DFT results

crystal	symmetry	method	remark	formation energy from the elements [eV/atom]
WSn₂NbS₈	P3m1, trigonal	PET-MAD-S 1.6 (machine-learned potential)	doubtful: it includes the strain energy of another functional's geometry	-0.56
Ge₂Ga₂O₅	P3̄m1, trigonal	SevenNet-0 (machine-learned potential)	doubtful: it includes the strain energy of another functional's geometry	-1.15
ErCo₂In₃	Cmcm, orthorhombic	DFT-PBE	-	-0.14
CuCo₂AlO₄	C2/m, monoclinic	DFT-PBE	-	-1.01